DFT results

Formula & Space group & Case & Method & Remark & Substitutional energy [eV] \\
\hline
Mg$_{2}$ZrFeRh$_{4}$ & P4/mmm & substitutional In impurity at the Mg site (site 2 of 2), 1 in every 8 substituted & optB88-vdW & doubtful: it includes the strain energy of another functional's geometry & 0.22 \\
Li$_{3}$LaNb$_{4}$O$_{12}$ & Im$\bar{3}$ & substitutional Zr impurity at the Nb site, 1 in every 8 substituted & BEEF-vdW & doubtful: it includes the strain energy of another functional's geometry & -2.16 \\
BeCd$_{4}$Te$_{5}$ & Cm & substitutional Sb impurity at the Te site (next to 1 Be), 1 in every 15 substituted & DFT-HSE06 & doubtful: it includes the strain energy of another functional's geometry & 2.02 \\
Sr$_{2}$Pd$_{3}$GaGe$_{4}$ & C222 & substitutional Ca impurity at the Sr site, 1 in every 6 substituted & PET-OMAD-S (machine-learned potential) & - & 0.08 \\